Simulation summary

1. Cd4NSbBr2 (I-4m2): PET-OMAD-S (machine-learned potential) cell volume per atom 23 Å³ per atom